PBE run on PdSn2 (Fm-3m, cubic) finished: net magnetization = 0.00 μB/atom
r2SCAN run on Nb4C3S (P3m1, trigonal) finished: net magnetization = 0.00 μB/atom
r2SCAN run on TaO(AsO4) (P21/c, monoclinic) finished: net magnetization = 0.00 μB/atom
r2SCAN run on ThOs3C (Pm-3m) finished: net magnetization = 0.00 μB/atom
PBEsol run on Au2Ga2Sb (I4/mmm, tetragonal) finished: net magnetization = 0.00 μB/atom
r2SCAN run on LaIr2Ge7 (Cmmm, orthorhombic) finished: net magnetization = 0.00 μB/atom
r2SCAN run on Ba2PdZrO6 (Fm-3m, cubic) finished: net magnetization = 0.00 μB/atom
r2SCAN run on ZnAlSbTe (R3m) finished: net magnetization = 0.00 μB/atom
HSE06 run on CaAuH (P4/nmm, tetragonal) finished: net magnetization = 0.00 μB/atom
r2SCAN run on RaPb2P2 (R-3m, rhombohedral) finished: net magnetization = 0.00 μB/atom
r2SCAN+rVV10 run on RaB2S4 (C2/c) finished: net magnetization = 0.00 μB/atom
r2SCAN+rVV10 run on NaTlB2S6 (P-1, triclinic) finished: net magnetization = 0.00 μB/atom
r2SCAN run on Pr2O2Te (I4/mmm, tetragonal) (remark: 4f moments left out) finished: net magnetization = 0.00 μB/atom
r2SCAN+rVV10 run on AgAu3O6 (P1) finished: net magnetization = 0.00 μB/atom
r2SCAN run on La4Bi3Te (Pm-3m, cubic) finished: net magnetization = 0.00 μB/atom
optB86b-vdW run on WOBr2 (C2/m, monoclinic) finished: net magnetization = 0.00 μB/atom
r2SCAN run on Sc3Ti2N5 (C2/m, monoclinic) finished: net magnetization = 0.00 μB/atom
HSE06 run on BaLaInTe3 (C2/m, monoclinic) finished: net magnetization = 0.00 μB/atom
r2SCAN run on AgS (R3m, rhombohedral) finished: net magnetization = 0.00 μB/atom
r2SCAN run on Pd2ZnH2 (I4/mmm) finished: net magnetization = 0.00 μB/atom
HSE06 run on GaSnSbO6 (P312, trigonal) finished: net magnetization = 0.00 μB/atom
r2SCAN run on NbB12 (Fm-3m) finished: net magnetization = 0.00 μB/atom
PBEsol run on NiAs-type CuSn (P63/mmc) finished: net magnetization = 0.00 μB/atom
r2SCAN+rVV10 run on PdPS (Pbcn, orthorhombic) finished: net magnetization = 0.00 μB/atom